## rubidium tetrafluoroferrate(III) (RbFeF4) (Pmmn)
r2SCAN+U results
electron density of states mass: 40 m_e
effective density of conduction states at 300 K: 6.3e+21 per cm³
distance to the next conduction band of its spin: 0.00 eV
hole mass: 8.8 m_e
hole density of states mass: 12 m_e
effective density of valence states at 300 K: 1e+21 per cm³

## PtRhZr4 (I422)
DFT (r2SCAN) results
mean interband ε2 from 800 to 2500 nm: 51

## Fe4RuIr3 (I4/mmm)
DFT (r2SCAN) results
mean Bader basin volume (Fe): 9.3 Å³
mean Bader basin volume (Ru): 15.4 Å³
mean Bader basin volume (Ir): 17.8 Å³

## GaZnCuCo (P4mm)
DFT (r2SCAN) results
wavelength (dip in reflectance): 540 nm
reflectance (dip in reflectance): 45 %

## GdSmO2Cl2 (P4mm)
DFT (r2SCAN) results
electron density of states mass: 35 m_e
effective density of conduction states at 300 K: 5.2e+21 per cm³
distance to the next conduction band of its spin: 0.00 eV
hole mass: 2.1 m_e
hole density of states mass: 8.4 m_e
effective density of valence states at 300 K: 6.1e+20 per cm³

## NbTi3C2P2 (P3m1)
DFT (r2SCAN) results
electrons per atom (filled shells, Ti 3d): 2.8
band centre from the Fermi level (filled shells, Ti 3d): -2.67 eV
electrons per atom (filled shells, Nb 4d): 4.1
electrons per atom (filled shells, C 2p): 3.3
band centre from the Fermi level (filled shells, C 2p): -3.45 eV
electrons per atom (filled shells, P 3p): 3.7

## Ga3PdNb2 (P6_3/mmc)
DFT (r2SCAN) results
states at the Fermi level per eV per atom of its element (Nb 4d): 0.53
states at the Fermi level per eV per atom of its element (Pd 4d): 0.17
states at the Fermi level per eV per atom of its element (Ga 4s): 0.008
states at the Fermi level per eV per atom of its element (Ga 4p): 0.094

## Sn2Pd2La (P4/nmm)
DFT (r2SCAN) results
mean Bader basin volume (La): 23.6 Å³
mean Bader basin volume (Pd): 22.6 Å³
mean Bader basin volume (Sn): 22.6 Å³